First-principles data

GaAl4As2Sb3 (Cm), (010) surface, 4.2 Å film / DFT (LDA) / EA: 3.74 eV
Cu2ZnGeSe4 (Fmm2) / DFT-r2SCAN (remark: doubtful: so small a gap may close between the k-points) / onset of the high-absorption region (α ≥ 10/μm): 1.248 eV / reflectivity at 589 nm: 24.26 % / 589 nm refractive index: 2.724 / absorption index k at 589 nm: 0.721 / 193 nm refractive index: 2.367 / absorption index k at 193 nm: 1.700